Calculated properties

Calculations on an O atom (bonded to 1 In, 2 Ga and 1 Zn; 2.64 Å from the defect) at interstitial H (charge +1; as a hydroxyl; nearest metals Ga at 2.4 Å, Ga at 2.4 Å, Zn at 2.4 Å, Ga at 2.7 Å and Zn at 2.9 Å) in amorphous mixed oxide of indium, gallium and zinc in the atomic proportions 1:2:1 with HSE06 on r2SCAN geometries (remark: such values missed their lab check; a learned potential made the glass) yield a ¹⁷O NMR quadrupolar coupling parameter C_Q of -3.44 MHz.

Calculations on an O atom (bonded to 1 In, 1 Ga and 1 Zn; to 1 In, 1 Ga and 2 Zn without the defect; 3.10 Å from the defect) at an O vacancy holding one H (charge -1; as H on metal; the missing O was bonded to 1 In and 2 Zn; nearest metals Zn at 1.2 Å, In at 1.9 Å, Zn at 2.1 Å, Ga at 3.1 Å and Zn at 3.7 Å) in low-density a-InGaZnO$_4$ model with ρ = 5.53 g·cm⁻³ with HSE06 on r2SCAN geometries (remark: such values missed their lab check; a learned potential made the glass; metals trap two of the electrons, and in HSE06 such forms are almost never as stable as charge +1; includes a lasting rearrangement of the glass) yield a ¹⁷O NMR quadrupolar coupling parameter C_Q of 4.17 MHz.

With DFT (r2SCAN), we obtain for an O atom (bonded to 2 In and 1 Ga; 2.77 Å from the defect) at interstitial H (charge -1; as H on metal; nearest metals Zn at 1.7 Å, Zn at 1.7 Å, In at 2.5 Å, Ga at 3.0 Å and Zn at 3.2 Å) in amorphous mixed oxide of indium, gallium and zinc in the atomic proportions 2:1:1 (remark: such values missed their lab check; a learned potential made the glass; usually not the lowest form at this charge) a ¹⁷O NMR quadrupolar coupling parameter C_Q of 5.16 MHz and a quadrupolar asymmetry parameter η$_Q$ of 0.30.

With DFT (r2SCAN), we obtain for an O atom (of a hydroxyl; neighbours Ga at 1.82 Å (which has 4 O), Ga at 1.97 Å (6 O); H at 0.979 Å; 0.98 Å from the defect) at interstitial H (charge +1; as a hydroxyl; nearest metals Ga at 2.3 Å, Ga at 2.4 Å, Ga at 2.5 Å, Ga at 2.5 Å and Ga at 3.1 Å) in amorphous Ga-Zn oxide (Ga:Zn = 5:1) (remark: such values missed their lab check; a learned potential made the glass) a ¹⁷O NMR quadrupolar coupling parameter C_Q of -5.93 MHz and a quadrupolar asymmetry parameter η$_Q$ of 0.75.

Calculations on an O atom (bonded to 3 Ga; 2.52 Å from the defect) at interstitial H (charge +1; as a hydroxyl; nearest metals Ga at 2.2 Å, Ga at 2.3 Å, Ga at 2.6 Å, Ga at 2.8 Å and Ga at 3.4 Å) in amorphous Ga-Zn-O with Ga:Zn = 2:1 with HSE06 on r2SCAN geometries (remark: such values missed their lab check; a learned potential made the glass) yield a ¹⁷O NMR quadrupolar coupling parameter C_Q of 5.11 MHz.

Calculations on an O atom (bonded to 1 Ga and 2 Zn at 1.82 to 1.92 Å) in amorphous mixed oxide of indium, gallium and zinc in the atomic proportions 4:2:3 (defect-free, melt-quenched sample 3) with LAK on r2SCAN geometries (remark: such values missed their lab check; a learned potential made the glass; the sign means little, as η is near 1) yield a ¹⁷O NMR quadrupolar coupling parameter C_Q of -4.42 MHz.

Calculations on an O atom (bonded to 1 In and 2 Ga; 2.55 Å from the defect) at interstitial H (charge -1; as H on metal; nearest metals In at 1.9 Å, In at 2.0 Å, Ga at 2.6 Å, In at 2.9 Å and Ga at 3.4 Å) in amorphous In-Ga-O with In:Ga = 1:1 with DFT (r2SCAN) (remark: such values missed their lab check; a learned potential made the glass; usually not the lowest form at this charge; includes a lasting rearrangement of the glass) yield a ¹⁷O NMR quadrupolar coupling parameter C_Q of 5.63 MHz and a quadrupolar asymmetry parameter η$_Q$ of 0.26.

Calculations on an O atom (bonded to 4 In at 2.11 to 2.64 Å) in amorphous mixed oxide of indium, gallium and zinc in the atomic proportions 4:1:1 (defect-free, melt-quenched sample 4) with HSE06 on r2SCAN geometries (remark: such values missed their lab check; a learned potential made the glass) yield a ¹⁷O NMR quadrupolar coupling parameter C_Q of -2.36 MHz.

Calculations on an O atom (bonded to 4 In; 3.84 Å from the defect) at interstitial H (charge +1; as a hydroxyl; nearest metals In at 2.5 Å, In at 2.7 Å, Zn at 2.8 Å, In at 2.9 Å and In at 3.0 Å) in amorphous mixed oxide of indium, gallium and zinc in the atomic proportions 5:1:3 with LAK on r2SCAN geometries (remark: such values missed their lab check; a learned potential made the glass) yield a ¹⁷O NMR quadrupolar coupling parameter C_Q of 0.80 MHz.

With HSE06 on r2SCAN geometries, we obtain for an O atom (bonded to 2 Ga and 2 Zn; 3.41 Å from the defect) at an O vacancy (charge +2; the missing O was bonded to 1 Ga and 2 Zn; nearest metals Zn at 2.5 Å, Zn at 2.5 Å, Ga at 2.9 Å, Ga at 3.1 Å and Ga at 3.4 Å) in amorphous Ga-Zn-O with Ga:Zn = 1:2 (remark: such values missed their lab check; a learned potential made the glass; includes a lasting rearrangement of the glass) a ¹⁷O NMR quadrupolar coupling parameter C_Q of 4.69 MHz.

With LAK on r2SCAN geometries, we obtain for an O atom (neighbours Zn at 1.90 Å (which has 4 O), Zn at 1.91 Å (5 O), In at 2.01 Å (4 O); 1.8 Å from the defect) at an O vacancy holding one H (charge -1; as H on metal; the missing O was bonded to 2 In and 2 Zn; nearest metals Ga at 1.6 Å, In at 1.6 Å, Zn at 2.1 Å, Ga at 3.2 Å and Zn at 3.4 Å) in amorphous mixed oxide of indium, gallium and zinc in the atomic proportions 3:1:1 (remark: such values missed their lab check; a learned potential made the glass; it may ionize in a larger cell; metals trap two of the electrons, and in HSE06 such forms are almost never as stable as charge +1) a ¹⁷O NMR quadrupolar coupling parameter C_Q of 5.04 MHz and a quadrupolar asymmetry parameter η$_Q$ of 0.17.

Calculations on an O atom (bonded to 4 Zn; 2.35 Å from the defect) at an O vacancy (charge +2; the missing O was bonded to 4 Zn; nearest metals Zn at 2.0 Å, Zn at 2.4 Å, Zn at 2.4 Å, Zn at 2.5 Å and Zn at 3.2 Å) in amorphous In-Zn oxide (In:Zn = 1:5) with LAK on r2SCAN geometries (remark: such values missed their lab check; a learned potential made the glass; includes a lasting rearrangement of the glass; the sign means little, as η is near 1) yield a ¹⁷O NMR quadrupolar coupling parameter C_Q of -2.72 MHz.

With LAK on r2SCAN geometries, we obtain for an O atom (bonded to 1 In and 2 Ga; 2.85 Å from the defect) at interstitial H (charge +1; as a hydroxyl; nearest metals Ga at 2.4 Å, Ga at 2.7 Å, In at 2.8 Å, Ga at 3.1 Å and Ga at 3.4 Å) in amorphous mixed oxide of indium, gallium and zinc in the atomic proportions 3:2:1 (remark: such values missed their lab check; a learned potential made the glass) a ¹⁷O NMR quadrupolar coupling parameter C_Q of 5.64 MHz.

With r2SCAN with semicore states, we obtain for an O atom (bonded to 2 In and 1 Ga at 1.84 to 2.15 Å) in amorphous In-Ga-O with In:Ga = 2:1 (defect-free, melt-quenched sample 1) (remark: such values missed their lab check; a learned potential made the glass) a ¹⁷O NMR quadrupolar coupling parameter C_Q of 3.50 MHz.

With DFT (r2SCAN), we obtain for an O atom (bonded to 3 In and 1 Zn; 2.89 Å from the defect) at an O vacancy holding one H (charge +1; as H on metal; the missing O was bonded to 3 In and 1 Zn; nearest metals Zn at 1.8 Å, In at 2.1 Å, In at 2.5 Å, In at 2.6 Å and Zn at 3.6 Å) in amorphous mixed oxide of indium, gallium and zinc in the atomic proportions 3:1:2 (remark: such values missed their lab check; a learned potential made the glass; the sign means little, as η is near 1) a ¹⁷O NMR quadrupolar coupling parameter C_Q of 2.62 MHz and a quadrupolar asymmetry parameter η$_Q$ of 0.97.

Calculations on an O atom (bonded to 2 Ga and 1 Zn; 3.08 Å from the defect) at an O vacancy holding two H (charge +2; as one H on metal and a hydroxyl; the missing O was bonded to 1 Ga and 3 Zn; nearest metals Ga at 1.8 Å, Zn at 2.1 Å, Zn at 2.3 Å, Zn at 2.8 Å and Zn at 3.3 Å) in amorphous mixed oxide of indium, gallium and zinc in the atomic proportions 1:3:6 with DFT (r2SCAN) (remark: such values missed their lab check; a learned potential made the glass; the structure isn't a minimum in HSE06) yield a ¹⁷O NMR quadrupolar coupling parameter C_Q of 5.36 MHz and a quadrupolar asymmetry parameter η$_Q$ of 0.76.